Calculated properties

At the GGA-PBE level, Sn2Cu3Ni3 [No. 160] (at 10 GPa) shows a N(E) within ~0.2 eV of EF of 0.427 states/eV per atom. According to optB88-vdW, Nb2CN [No. 123] (+4.5% shear strain between [001] and [110]) (remark: doubtful: the differences between the cells may be largely numerical noise or rounding) has a N(E) within ~0.2 eV of EF of 0.464 states/eV per atom. According to GGA-PBEsol, Zr3HfCN3 [No. 160] has a N(E) within ~0.2 eV of EF of 0.304 states/eV per atom. According to GGA-PBE, Cu3Ni [No. 65] has a N(E) within ~0.2 eV of EF of 0.507 states/eV per atom and an average vF of 4.871 10⁵ m/s. At the GGA-PBEsol level, ordered Mn3Ga0.5Al0.5 [No. 65] (+2.4% biaxial strain in the (001) plane) shows a N(E) within ~0.2 eV of EF of 0.891 states/eV per atom, a DOS spin polarization near EF of -51.33 %, a largest on-site spin moment of 2.658 μB and a mean biaxial stress (tension positive) of 6.943 GPa. At the SCAN level, Ni2PtTiSi4 [No. 6] (on the lattice of ZrPtNi2Si4) shows a N(E) within ~0.2 eV of EF of 0.448 states/eV per atom. At the GGA-PBE level, Nb4CN3 [No. 156] shows a N(E) within ~0.2 eV of EF of 0.420 states/eV per atom. At the LDA level, Zn2Na4CS2 [No. 123] shows a N(E) within ~0.2 eV of EF of 0.297 states/eV per atom. At the GGA-PBE level, PbGe [No. 216] shows a N(E) within ~0.2 eV of EF of 0.184 states/eV per atom and an average vF of 7.920 10⁵ m/s. According to GGA-PBEsol, A15 trichromium silicide (-1% biaxial strain in the (110) plane) has a N(E) within ~0.2 eV of EF of 0.673 states/eV per atom, a strain energy Es of 3.959 meV atom⁻¹ and a mean biaxial stress (tension positive) of -5.614 GPa. According to rSCAN, a sheet of TiSTe (+1.5% uniaxial strain in its plane, at right angles to a shortest lattice vector, other dimensions held) has a N(E) within ~0.2 eV of EF of 0.248 states/eV per atom. At the PW91 level, indium [No. 229] shows a N(E) within ~0.2 eV of EF of 0.452 states/eV per atom and an average vF of 15.16 10⁵ m/s. According to GGA-PBEsol, Sr2TiFeO6 [P4/mmm] has a N(E) within ~0.2 eV of EF of 0.267 states/eV per atom, a DOS spin polarization near EF of -77.94 % and a largest on-site spin moment of 2.280 μB. According to GGA-PBEsol, InCo6BiN2 [No. 123] has a N(E) within ~0.2 eV of EF of 0.768 states/eV per atom, a DOS spin polarization near EF of -57.28 % and a largest on-site spin moment of 1.026 μB. At the r²SCAN level, Fe3Ni3Cd2C2 [P4mm] shows a N(E) within ~0.2 eV of EF of 0.720 states/eV per atom, a DOS spin polarization near EF of -49.62 % and a largest on-site spin moment of 2.560 μB. According to LDA, GeS [P63/mmc] has a N(E) within ~0.2 eV of EF of 0.138 states/eV per atom and an average vF of 7.222 10⁵ m/s.